Task: estimate the DFT-LDA result for FeNi5Ga2N2 (I4/mmm) (remark: doubtful: it includes the strain energy of another functional's geometry).
Answer: energy of mixing ΔE<sub>mix</sub> (reference states: Fe<sub>3</sub>GaN and Ni<sub>3</sub>GaN, both in space group Pm-3m) 7.723 meV atom⁻¹